Relaxed structures from a DFT study of In at the coincidence interface of Cu(111) with Al-terminated wurtzite AlN(0001)

They can include metastable forms and reference structures, such as a clean host or a free molecule. Learned potentials proposed many of the starting structures, and made any amorphous part.

A periodic cell (Al36Cu90InN36), relaxed in r2SCAN with the first 31 atoms held:
163
Lattice="8.849 2.1896 0 -6.3207 6.5687 0 0 0 24.834" pbc="T T T"
Al -0.415 1.695 21.163
Al 2.532 2.424 21.188
Al 5.483 3.158 21.188
Al -2.521 3.887 21.188
Al 0.422 4.62 21.188
Al 3.372 5.347 21.188
Al -4.635 6.074 21.163
Al -1.684 6.802 21.188
Al 1.267 7.54 21.163
N 2.532 8.752 21.696
N -2.098 2.185 21.773
N 0.848 2.913 21.769
N 1.684 5.836 21.773
N 4.638 6.561 21.769
N -3.369 7.286 21.773
N -0.419 8.024 21.769
N 3.796 3.643 21.854
N -1.261 5.103 21.875
Cu 6.308 2.039 23.657
Cu -1.423 2.164 23.677
Cu 3.806 2.225 23.672
Cu 1.15 2.269 23.657
Cu 2.563 4.343 23.672
Cu 5.019 4.361 23.672
Cu 1.365 6.432 23.677
Cu 3.929 6.621 23.657
Cu -3.725 6.712 23.677
Cu 2.532 8.752 23.653
Cu -0.07 4.348 23.751
Cu -2.51 4.449 23.751
Cu -1.202 6.512 23.751
Cu -0.02 1.451 0.849
Cu -5.043 5.85 0.849
Cu 1.278 7.999 0.849
Cu 5.042 1.443 0.896
Cu 2.501 1.487 0.878
Cu -1.274 3.617 0.929
Cu 3.795 3.64 0.904
Cu 6.307 3.595 0.877
Cu 1.269 3.659 0.895
Cu 0.029 5.83 0.93
Cu 2.578 5.837 0.877
Cu 5.075 5.818 0.895
Cu -2.54 5.853 0.93
Cu 1.26 0.716 2.935
Cu 7.586 2.897 2.934
Cu 2.535 7.285 2.934
Cu -2.533 2.893 2.961
Cu 0.003 2.899 2.954
Cu 2.528 2.906 2.962
Cu 5.056 2.901 2.962
Cu -3.795 5.093 2.954
Cu -1.263 5.092 2.965
Cu 1.277 5.093 2.962
Cu 3.797 5.093 2.961
Cu -2.533 7.292 2.964
Cu 0.003 7.286 2.954
Cu -1.272 2.157 4.998
Cu 1.259 2.171 5.009
Cu 3.792 2.172 5.023
Cu 6.318 2.163 5.01
Cu -2.533 4.358 5.013
Cu -0.001 4.354 5.013
Cu 2.53 4.355 5.022
Cu 5.051 4.356 5.022
Cu -1.264 6.549 5.015
Cu 1.275 6.546 5
Cu 3.795 6.549 5.01
Cu -3.8 6.559 5
Cu 2.527 8.736 4.992
Cu -1.27 3.587 7.047
Cu -2.561 5.83 7.049
Cu 0.027 5.825 7.047
Cu -0.006 1.428 7.055
Cu 2.517 1.447 7.074
Cu 5.045 1.432 7.084
Cu 1.264 3.627 7.084
Cu 3.788 3.622 7.088
Cu 6.306 3.609 7.072
Cu -5.064 5.816 7.057
Cu 2.541 5.81 7.071
Cu 5.055 5.806 7.085
Cu 1.265 8.002 7.054
Cu 1.266 0.69 9.11
Cu 0.048 2.835 9.145
Cu 7.583 2.901 9.107
Cu -3.874 5.059 9.148
Cu 0.012 7.342 9.143
Cu 2.508 7.265 9.107
Cu -2.571 2.824 9.167
Cu 2.534 2.9 9.155
Cu 5.033 2.894 9.152
Cu 1.332 5.079 9.165
Cu 3.789 5.063 9.153
Cu -2.575 7.332 9.17
In -1.272 5.079 9.272
Cu 2.519 8.724 11.122
Cu 1.281 2.121 11.216
Cu -1.241 2.165 11.219
Cu 6.33 2.196 11.209
Cu -3.808 6.503 11.227
Cu 3.742 6.531 11.215
Cu 1.232 6.557 11.217
Cu 3.791 2.165 11.298
Cu 2.521 4.338 11.295
Cu 5.04 4.35 11.293
Cu 0.052 4.327 11.447
Cu -1.285 6.602 11.448
Cu -2.58 4.303 11.451
Al 2.969 0.736 13.602
Al 0.837 2.913 13.613
Al 3.795 3.642 13.587
Al -4.205 4.382 13.613
Al 6.725 4.379 13.603
Al -1.261 5.101 13.643
Al 1.693 5.811 13.602
Al -0.415 8.011 13.612
Al 2.531 8.752 13.618
N -0.432 1.697 14.252
N 2.529 2.43 14.256
N 5.479 3.151 14.254
N -2.529 3.887 14.277
N 0.425 4.612 14.277
N 3.379 5.346 14.255
N -4.626 6.087 14.252
N -1.679 6.806 14.277
N 1.273 7.524 14.251
Al -0.423 1.697 16.159
Al 2.532 2.426 16.157
Al 5.48 3.156 16.156
Al -2.529 3.886 16.172
Al 0.426 4.612 16.172
Al 3.374 5.345 16.156
Al -4.629 6.079 16.159
Al -1.68 6.808 16.172
Al 1.269 7.531 16.158
N 0.848 2.909 16.774
N 3.796 3.643 16.769
N 6.741 4.373 16.775
N -1.261 5.102 16.778
N 1.69 5.828 16.775
N 4.635 6.562 16.774
N -3.365 7.295 16.775
N -0.416 8.025 16.773
N 2.531 8.752 16.762
Al 0.849 2.913 18.673
Al 3.796 3.643 18.664
Al 6.744 4.375 18.673
Al -1.261 5.103 18.671
Al 1.688 5.83 18.673
Al 4.637 6.56 18.673
Al -3.365 7.293 18.673
Al -0.419 8.025 18.673
Al 2.531 8.752 18.665
N -0.419 1.7 19.263
N 2.538 2.429 19.288
N 5.475 3.161 19.288
N -2.523 3.891 19.289
N 0.419 4.616 19.289
N 3.373 5.339 19.288
N -4.628 6.075 19.262
N -1.679 6.801 19.289
N 1.265 7.533 19.263

A periodic cell (Al36Cu90InN36), relaxed in r2SCAN with the first 31 atoms held:
163
Lattice="8.849 2.1896 0 -6.3207 6.5687 0 0 0 24.834" pbc="T T T"
Al -0.415 1.695 21.163
Al 2.532 2.424 21.188
Al 5.483 3.158 21.188
Al -2.521 3.887 21.188
Al 0.422 4.62 21.188
Al 3.372 5.347 21.188
Al -4.635 6.074 21.163
Al -1.684 6.802 21.188
Al 1.267 7.54 21.163
N 2.532 8.752 21.696
N -2.098 2.185 21.773
N 0.848 2.913 21.769
N 1.684 5.836 21.773
N 4.638 6.561 21.769
N -3.369 7.286 21.773
N -0.419 8.024 21.769
N 3.796 3.643 21.854
N -1.261 5.103 21.875
Cu 6.308 2.039 23.657
Cu -1.423 2.164 23.677
Cu 3.806 2.225 23.672
Cu 1.15 2.269 23.657
Cu 2.563 4.343 23.672
Cu 5.019 4.361 23.672
Cu 1.365 6.432 23.677
Cu 3.929 6.621 23.657
Cu -3.725 6.712 23.677
Cu 2.532 8.752 23.653
Cu -0.07 4.348 23.751
Cu -2.51 4.449 23.751
Cu -1.202 6.512 23.751
Cu -5.051 5.858 0.849
Cu 1.269 8.01 0.849
Cu -0.028 1.461 0.851
Cu 2.492 1.494 0.874
Cu 5.032 1.453 0.892
Cu -1.281 3.629 0.936
Cu 3.784 3.649 0.896
Cu 6.299 3.607 0.877
Cu 1.259 3.668 0.896
Cu 0.017 5.841 0.932
Cu 2.567 5.847 0.875
Cu 5.067 5.826 0.895
Cu -2.547 5.859 0.931
Cu 1.247 0.73 2.933
Cu 5.034 2.927 2.949
Cu 7.57 2.924 2.934
Cu 3.775 5.109 2.949
Cu 2.512 7.303 2.928
Cu -2.548 2.915 2.97
Cu -0.013 2.919 2.966
Cu 2.509 2.918 2.951
Cu -3.811 5.106 2.953
Cu -1.28 5.112 2.981
Cu 1.252 5.111 2.96
Cu -2.545 7.308 2.959
Cu -0.018 7.311 2.952
Cu -1.296 2.2 5.022
Cu 1.238 2.183 5.011
Cu 3.769 2.196 5.008
Cu 6.279 2.214 4.989
Cu 8.822 2.198 4.978
Cu -2.555 4.389 5.037
Cu -0.028 4.383 5.038
Cu 2.494 4.363 4.994
Cu 5.016 4.396 5.014
Cu -3.8 6.578 4.995
Cu -1.281 6.578 5.033
Cu 1.23 6.572 4.993
Cu 3.763 6.572 4.989
Cu 2.487 5.789 7.002
Cu -5.052 5.867 7
Cu 1.18 8.061 6.993
Cu -0.046 1.466 7.065
Cu 2.507 1.47 7.066
Cu 5.012 1.473 7.083
Cu 1.223 3.633 7.084
Cu 3.752 3.647 7.066
Cu -1.307 3.662 7.114
Cu 6.257 3.679 7.069
Cu -0.032 5.84 7.112
Cu -2.542 5.852 7.109
Cu 5.013 5.855 7.089
Cu 1.253 0.801 9.114
Cu 2.498 2.933 9.14
Cu 4.997 2.931 9.143
Cu 7.486 3 9.113
In 2.463 7.296 9.12
Cu -2.586 2.944 9.172
Cu -0.051 2.93 9.154
Cu 1.18 5.04 9.182
Cu 3.776 5.05 9.151
Cu -3.772 5.113 9.171
Cu -1.308 5.114 9.229
Cu -2.587 7.317 9.174
Cu -0.141 7.307 9.174
Cu -0.063 0.099 11.199
Cu -1.306 2.236 11.217
Cu 1.224 2.223 11.197
Cu 6.272 2.233 11.213
Cu -3.873 6.579 11.232
Cu 3.739 2.21 11.274
Cu -2.593 4.391 11.349
Cu -0.053 4.395 11.341
Cu 2.468 4.402 11.297
Cu 5.012 4.399 11.287
Cu 1.141 6.6 11.315
Cu 3.736 6.57 11.298
Cu -1.354 6.596 11.351
Al 0.848 2.908 13.607
Al 3.811 3.633 13.587
Al -4.185 4.371 13.63
Al 6.742 4.364 13.609
Al -1.245 5.093 13.613
Al 1.719 5.802 13.623
Al -3.338 7.299 13.608
Al -0.392 7.994 13.606
Al -6.297 6.548 13.653
N -0.414 1.69 14.261
N 2.541 2.424 14.255
N 5.495 3.134 14.251
N -2.507 3.878 14.269
N 0.437 4.604 14.268
N 3.402 5.332 14.271
N -4.602 6.077 14.27
N -1.663 6.795 14.265
N 1.29 7.512 14.27
Al -0.411 1.693 16.165
Al 2.543 2.421 16.157
Al 5.492 3.147 16.155
Al -2.515 3.881 16.167
Al 0.435 4.606 16.166
Al 3.388 5.336 16.167
Al -4.615 6.073 16.172
Al -1.668 6.8 16.164
Al 1.279 7.523 16.171
N 0.859 2.905 16.776
N 3.808 3.634 16.773
N -4.2 4.365 16.778
N 6.75 4.367 16.774
N -1.25 5.097 16.777
N 1.701 5.819 16.778
N -6.306 6.556 16.768
N -3.351 7.291 16.776
N -0.408 8.017 16.776
Al -2.1 2.182 18.673
Al 0.855 2.91 18.674
Al 3.802 3.638 18.666
Al -1.255 5.099 18.67
Al 1.693 5.825 18.676
Al -6.312 6.559 18.669
Al 4.645 6.556 18.676
Al -3.358 7.29 18.674
Al -0.415 8.021 18.674
N -0.414 1.698 19.263
N 2.543 2.426 19.289
N 5.482 3.157 19.289
N -2.516 3.888 19.29
N 0.424 4.612 19.29
N 3.38 5.335 19.288
N -4.622 6.072 19.263
N -1.673 6.797 19.29
N 1.27 7.529 19.263

A slab (Al36Cu91InN36, net moment 1 μB), relaxed in r2SCAN with the first 31 atoms held:
164
Lattice="8.849 2.1896 0 -6.3207 6.5687 0 0 0 35.53" pbc="T T F"
Al -0.415 1.694 14.159
Al 2.531 2.423 14.184
Al 5.483 3.157 14.184
Al -2.521 3.886 14.184
Al 0.422 4.619 14.184
Al 3.371 5.346 14.184
Al -4.636 6.073 14.159
Al -1.685 6.801 14.184
Al 1.267 7.539 14.159
N 2.531 8.751 14.692
N -2.099 2.185 14.769
N 0.847 2.913 14.765
N 3.795 3.642 14.85
N 1.684 5.836 14.769
N 4.637 6.56 14.765
N -3.369 7.286 14.769
N -0.42 8.023 14.765
N -1.261 5.102 14.871
Cu 2.531 8.751 16.649
Cu 6.308 2.038 16.653
Cu -1.423 2.163 16.673
Cu 3.805 2.225 16.668
Cu 1.149 2.268 16.653
Cu -0.071 4.347 16.747
Cu 2.562 4.343 16.668
Cu -2.511 4.448 16.747
Cu 5.018 4.36 16.668
Cu 1.365 6.431 16.673
Cu -1.203 6.511 16.747
Cu 3.928 6.621 16.653
Cu -3.726 6.712 16.673
In -2.504 3.879 4.475
Al 5.883 1.482 6.539
Al 8.833 2.187 6.545
Al 3.848 3.621 6.492
Al -4.182 4.377 6.531
Al -1.291 5.113 6.532
Al 6.729 4.382 6.569
Al -3.339 7.25 6.708
Al 0.801 2.901 6.818
Al 1.696 5.852 6.968
N 2.525 2.42 7.176
N 0.407 4.625 7.228
N 3.397 5.327 7.191
N -4.654 6.07 7.219
N 1.247 7.564 7.248
N -0.446 1.675 7.255
N 5.489 3.16 7.25
N -2.519 3.893 7.287
N -1.651 6.808 7.255
Al 2.545 2.425 9.148
Al 5.486 3.159 9.144
Al 3.414 5.333 9.145
Al -4.641 6.065 9.148
Al -0.442 1.681 9.177
Al -2.526 3.886 9.155
Al 0.395 4.614 9.189
Al -1.668 6.806 9.161
Al 1.253 7.571 9.184
N 0.848 2.909 9.72
N 3.796 3.636 9.744
N 1.698 5.832 9.691
N -3.368 7.289 9.728
N 5.894 1.462 9.773
N 6.736 4.375 9.772
N -1.268 5.106 9.771
N -6.313 6.563 9.763
N 4.639 6.56 9.757
Al 5.896 1.458 11.681
Al 0.85 2.91 11.666
Al 3.797 3.64 11.661
Al 6.74 4.376 11.678
Al -1.266 5.103 11.675
Al 1.692 5.83 11.656
Al -6.314 6.562 11.677
Al 4.639 6.559 11.672
Al -3.365 7.289 11.662
N -0.417 1.703 12.238
N 0.424 4.616 12.249
N -4.625 6.074 12.239
N 1.265 7.527 12.232
N 2.537 2.426 12.253
N 5.473 3.162 12.27
N -2.524 3.891 12.272
N 3.37 5.338 12.254
N -1.684 6.802 12.267
Cu 5.04 1.444 18.731
Cu -0.02 1.451 18.685
Cu 2.499 1.49 18.713
Cu 3.795 3.642 18.737
Cu 6.307 3.594 18.712
Cu 1.27 3.663 18.731
Cu 2.58 5.839 18.713
Cu 5.077 5.817 18.73
Cu -5.042 5.851 18.685
Cu 1.279 7.999 18.685
Cu -1.273 3.618 18.765
Cu 0.028 5.833 18.766
Cu -2.54 5.852 18.766
Cu 1.261 0.717 20.782
Cu -2.53 2.894 20.805
Cu 0.006 2.902 20.798
Cu 2.528 2.91 20.802
Cu 5.055 2.903 20.802
Cu 7.587 2.901 20.781
Cu -3.796 5.093 20.799
Cu -1.263 5.095 20.81
Cu 1.277 5.099 20.805
Cu 3.797 5.096 20.802
Cu -2.536 7.293 20.806
Cu 0.001 7.291 20.798
Cu 2.532 7.289 20.781
Cu 2.525 8.741 22.849
Cu -1.266 2.17 22.857
Cu 1.263 2.17 22.858
Cu 3.789 2.173 22.867
Cu 6.318 2.174 22.858
Cu -2.533 4.36 22.863
Cu 0 4.361 22.863
Cu 2.528 4.361 22.867
Cu 5.052 4.36 22.867
Cu -3.798 6.551 22.857
Cu -1.268 6.552 22.863
Cu 1.262 6.553 22.857
Cu 3.787 6.552 22.858
Cu -0.007 1.443 24.921
Cu 2.522 1.443 24.926
Cu 5.051 1.445 24.926
Cu -1.271 3.633 24.924
Cu 1.258 3.632 24.926
Cu 3.786 3.634 24.932
Cu 6.315 3.635 24.926
Cu -5.065 5.824 24.921
Cu -2.536 5.823 24.924
Cu -0.006 5.824 24.923
Cu 2.521 5.824 24.926
Cu 5.049 5.824 24.927
Cu 1.258 8.014 24.921
Cu 1.254 0.708 26.982
Cu -2.538 2.898 26.982
Cu -0.01 2.897 26.981
Cu 2.518 2.897 26.984
Cu 5.048 2.898 26.984
Cu 7.576 2.898 26.981
Cu -3.804 5.088 26.981
Cu -1.274 5.088 26.98
Cu 1.254 5.087 26.982
Cu 3.782 5.088 26.984
Cu -2.538 7.277 26.982
Cu -0.009 7.277 26.981
Cu 2.518 7.277 26.981
Cu -1.273 2.167 29.023
Cu 1.255 2.166 29.025
Cu 3.784 2.167 29.025
Cu 6.313 2.167 29.024
Cu -2.538 4.357 29.022
Cu -0.01 4.356 29.022
Cu 2.518 4.356 29.025
Cu 5.048 4.357 29.024
Cu -3.802 6.546 29.024
Cu -1.273 6.546 29.023
Cu 1.255 6.546 29.023
Cu 3.783 6.546 29.025
Cu 2.519 8.735 29.024

A slab (Al36Cu90InN36), relaxed in r2SCAN with the first 31 atoms held:
163
Lattice="8.849 2.1896 0 -6.3207 6.5687 0 0 0 35.53" pbc="T T F"
Al -0.415 1.694 14.159
Al 2.531 2.423 14.184
Al 5.483 3.157 14.184
Al -2.521 3.886 14.184
Al 0.422 4.619 14.184
Al 3.371 5.346 14.184
Al -4.636 6.073 14.159
Al -1.685 6.801 14.184
Al 1.267 7.539 14.159
N 2.531 8.751 14.692
N -2.099 2.185 14.769
N 0.847 2.913 14.765
N 3.795 3.642 14.85
N 1.684 5.836 14.769
N 4.637 6.56 14.765
N -3.369 7.286 14.769
N -0.42 8.023 14.765
N -1.261 5.102 14.871
Cu 2.531 8.751 16.649
Cu 6.308 2.038 16.653
Cu -1.423 2.163 16.673
Cu 3.805 2.225 16.668
Cu 1.149 2.268 16.653
Cu -0.071 4.347 16.747
Cu 2.562 4.343 16.668
Cu -2.511 4.448 16.747
Cu 5.018 4.36 16.668
Cu 1.365 6.431 16.673
Cu -1.203 6.511 16.747
Cu 3.928 6.621 16.653
Cu -3.726 6.712 16.673
Al 0.845 2.911 6.503
Al 3.795 3.642 6.501
Al -1.262 5.102 6.5
Al 4.638 6.563 6.503
Al -0.417 8.021 6.503
Al 2.531 8.751 6.512
Al 6.747 4.372 6.876
Al 1.688 5.833 6.877
Al -3.369 7.29 6.875
N -0.398 1.691 7.236
N 2.526 2.446 7.229
N 5.466 3.142 7.229
N -2.531 3.906 7.229
N 0.409 4.601 7.229
N 3.394 5.34 7.229
N -4.647 6.059 7.236
N -1.662 6.799 7.229
N 1.261 7.556 7.236
Al -0.396 1.69 9.165
Al 2.526 2.448 9.156
Al 5.464 3.14 9.156
Al -2.532 3.908 9.156
Al 0.408 4.598 9.156
Al 3.396 5.339 9.157
Al -4.649 6.058 9.165
Al -1.66 6.8 9.156
Al 1.26 7.558 9.166
N 6.742 4.374 9.715
N 1.688 5.829 9.715
N -3.366 7.293 9.715
N 0.849 2.915 9.765
N 3.795 3.642 9.761
N -1.261 5.102 9.761
N 4.638 6.558 9.766
N -0.422 8.023 9.765
N 2.531 8.751 9.763
Al 0.849 2.914 11.678
Al 3.795 3.642 11.669
Al 6.743 4.375 11.658
Al -1.261 5.102 11.669
Al 1.686 5.829 11.658
Al 4.638 6.558 11.679
Al -3.365 7.291 11.658
Al -0.422 8.023 11.678
Al 2.531 8.751 11.676
N -0.423 1.702 12.237
N -4.625 6.076 12.238
N 1.264 7.528 12.237
N 2.539 2.424 12.262
N 5.478 3.163 12.262
N -2.521 3.887 12.264
N 0.421 4.618 12.264
N 3.369 5.339 12.262
N -1.684 6.801 12.264
Cu 5.039 1.443 18.731
Cu -0.021 1.45 18.686
Cu 2.498 1.488 18.714
Cu 3.795 3.64 18.737
Cu 6.306 3.593 18.712
Cu 1.269 3.662 18.732
Cu -5.043 5.85 18.685
Cu 2.579 5.839 18.713
Cu 5.076 5.818 18.729
Cu 1.279 7.998 18.685
Cu -1.274 3.617 18.766
Cu 0.027 5.832 18.767
Cu -2.541 5.852 18.767
Cu 1.261 0.714 20.782
Cu -2.531 2.892 20.805
Cu 0.005 2.901 20.799
Cu 2.528 2.908 20.803
Cu 5.055 2.902 20.803
Cu 7.586 2.899 20.78
Cu -3.797 5.091 20.799
Cu -1.263 5.094 20.811
Cu 1.277 5.098 20.807
Cu 3.797 5.094 20.801
Cu -2.536 7.292 20.806
Cu 0.001 7.29 20.799
Cu 2.532 7.288 20.781
Cu 2.524 8.739 22.849
Cu -1.267 2.167 22.857
Cu 1.262 2.166 22.858
Cu 3.788 2.17 22.869
Cu 6.317 2.172 22.86
Cu -2.534 4.357 22.863
Cu -0.001 4.357 22.864
Cu 2.527 4.357 22.868
Cu 5.05 4.358 22.869
Cu -3.799 6.549 22.858
Cu 3.786 6.549 22.86
Cu -1.269 6.55 22.863
Cu 1.262 6.551 22.858
Cu -0.009 1.44 24.922
Cu 2.521 1.44 24.929
Cu 5.051 1.441 24.929
Cu -1.271 3.63 24.925
Cu 1.256 3.628 24.928
Cu 3.785 3.63 24.935
Cu 6.314 3.631 24.928
Cu -5.066 5.821 24.925
Cu -2.536 5.821 24.924
Cu -0.006 5.82 24.924
Cu 2.521 5.819 24.925
Cu 5.049 5.82 24.928
Cu 1.257 8.01 24.922
Cu 1.251 0.708 26.98
Cu -2.531 2.898 26.984
Cu -0.011 2.904 26.993
Cu 2.51 2.899 26.988
Cu 5.047 2.895 26.984
Cu 7.576 2.894 26.982
Cu -3.8 5.084 26.979
Cu -1.268 5.08 26.99
Cu 1.245 5.08 26.991
Cu 3.779 5.085 26.985
Cu -2.54 7.273 26.984
Cu -0.012 7.266 26.984
Cu 2.514 7.27 26.978
Cu -1.292 2.123 29.035
Cu 1.277 2.126 29.038
Cu 3.784 2.166 29.024
Cu 6.305 2.162 29.022
Cu -2.581 4.348 29.032
Cu 5.048 4.348 29.021
Cu 2.557 4.355 29.037
Cu -3.806 6.536 29.022
Cu 3.777 6.546 29.02
Cu -1.298 6.574 29.036
Cu 1.269 6.578 29.035
Cu 2.523 8.73 29.02
In -0.013 4.35 29.697

A slab (Al36Cu91InN36, net moment 1.1 μB), relaxed in r2SCAN with the first 31 atoms held:
164
Lattice="8.849 2.1896 0 -6.3207 6.5687 0 0 0 35.53" pbc="T T F"
Al -0.415 1.694 14.159
Al 2.531 2.423 14.184
Al 5.483 3.157 14.184
Al -2.521 3.886 14.184
Al 0.422 4.619 14.184
Al 3.371 5.346 14.184
Al -4.636 6.073 14.159
Al -1.685 6.801 14.184
Al 1.267 7.539 14.159
N 2.531 8.751 14.692
N -2.099 2.185 14.769
N 0.847 2.913 14.765
N 3.795 3.642 14.85
N 1.684 5.836 14.769
N 4.637 6.56 14.765
N -3.369 7.286 14.769
N -0.42 8.023 14.765
N -1.261 5.102 14.871
Cu 2.531 8.751 16.649
Cu 6.308 2.038 16.653
Cu -1.423 2.163 16.673
Cu 3.805 2.225 16.668
Cu 1.149 2.268 16.653
Cu -0.071 4.347 16.747
Cu 2.562 4.343 16.668
Cu -2.511 4.448 16.747
Cu 5.018 4.36 16.668
Cu 1.365 6.431 16.673
Cu -1.203 6.511 16.747
Cu 3.928 6.621 16.653
Cu -3.726 6.712 16.673
In 1.263 7.521 4.146
Al 0.861 2.938 6.532
Al -1.177 5.142 6.532
Al -0.352 7.991 6.536
Al 3.763 3.631 6.555
Al 1.669 5.877 6.58
Al 4.542 6.578 6.57
Al 2.48 8.679 6.551
Al 6.749 4.355 6.865
Al 2.949 0.734 6.991
N -2.541 3.926 7.091
N -0.386 1.678 7.189
N 5.457 3.129 7.2
N 3.359 5.322 7.231
N -4.659 6.079 7.247
N -1.663 6.81 7.224
N 2.516 2.446 7.277
N 0.443 4.607 7.255
N 1.259 7.532 7.364
Al -0.388 1.685 9.143
Al 5.46 3.133 9.144
Al -2.534 3.917 9.111
Al 0.436 4.613 9.149
Al 3.362 5.337 9.142
Al 2.52 2.458 9.194
Al -4.662 6.059 9.187
Al -1.646 6.802 9.166
Al 1.265 7.53 9.213
N -2.107 2.192 9.662
N -1.261 5.095 9.736
N 4.638 6.55 9.735
N -3.362 7.289 9.704
N 0.001 0.001 9.779
N 5.894 1.46 9.783
N 0.838 2.914 9.77
N 3.8 3.648 9.762
N 1.693 5.818 9.781
Al -2.106 2.189 11.64
Al 0.843 2.915 11.68
Al 3.798 3.646 11.669
Al -1.261 5.098 11.659
Al 1.688 5.824 11.683
Al 4.638 6.552 11.666
Al -3.363 7.289 11.661
Al -0.423 8.026 11.688
Al 2.529 8.755 11.686
N -0.43 1.705 12.236
N -4.624 6.071 12.23
N 1.263 7.53 12.245
N 2.538 2.424 12.254
N 5.481 3.169 12.257
N -2.522 3.885 12.251
N 0.414 4.615 12.271
N 3.375 5.339 12.269
N -1.684 6.796 12.259
Cu 5.04 1.444 18.731
Cu -0.02 1.452 18.685
Cu 2.5 1.49 18.713
Cu 3.796 3.642 18.737
Cu 6.308 3.594 18.712
Cu 1.27 3.663 18.731
Cu 2.581 5.84 18.713
Cu 5.077 5.818 18.73
Cu -5.041 5.851 18.685
Cu 1.279 8 18.685
Cu -1.272 3.618 18.765
Cu 0.029 5.833 18.766
Cu -2.539 5.853 18.766
Cu 1.262 0.718 20.782
Cu -2.529 2.895 20.805
Cu 0.007 2.904 20.799
Cu 2.529 2.911 20.802
Cu 5.056 2.905 20.802
Cu 7.588 2.902 20.781
Cu -3.795 5.094 20.799
Cu -1.261 5.096 20.81
Cu 1.278 5.101 20.805
Cu 3.798 5.097 20.802
Cu -2.534 7.294 20.806
Cu 0.003 7.292 20.798
Cu 2.534 7.29 20.781
Cu 2.527 8.743 22.849
Cu -1.264 2.171 22.857
Cu 1.264 2.172 22.858
Cu 3.79 2.175 22.867
Cu 6.32 2.176 22.858
Cu -2.531 4.362 22.863
Cu 0.001 4.362 22.863
Cu 2.529 4.363 22.867
Cu 5.054 4.362 22.867
Cu -3.796 6.553 22.857
Cu -1.266 6.554 22.863
Cu 1.264 6.555 22.857
Cu 3.789 6.554 22.858
Cu -0.005 1.446 24.921
Cu 2.524 1.446 24.926
Cu 5.053 1.447 24.926
Cu -1.268 3.635 24.924
Cu 1.26 3.635 24.926
Cu 3.788 3.636 24.932
Cu 6.317 3.637 24.926
Cu -5.063 5.826 24.921
Cu -2.534 5.825 24.924
Cu -0.004 5.826 24.923
Cu 2.523 5.826 24.926
Cu 5.051 5.826 24.927
Cu 1.26 8.016 24.921
Cu 1.256 0.711 26.982
Cu -2.536 2.901 26.982
Cu -0.007 2.9 26.981
Cu 2.521 2.9 26.984
Cu 5.05 2.9 26.984
Cu 7.578 2.9 26.981
Cu -3.802 5.09 26.981
Cu -1.272 5.09 26.98
Cu 1.256 5.09 26.982
Cu 3.784 5.09 26.984
Cu -2.536 7.28 26.982
Cu -0.007 7.28 26.981
Cu 2.52 7.279 26.981
Cu -1.271 2.169 29.023
Cu 1.257 2.168 29.025
Cu 3.786 2.169 29.025
Cu 6.315 2.17 29.024
Cu -2.536 4.359 29.022
Cu -0.008 4.358 29.022
Cu 2.521 4.359 29.025
Cu 5.05 4.359 29.024
Cu -3.799 6.548 29.023
Cu -1.271 6.549 29.023
Cu 1.257 6.548 29.023
Cu 3.785 6.549 29.024
Cu 2.522 8.738 29.024
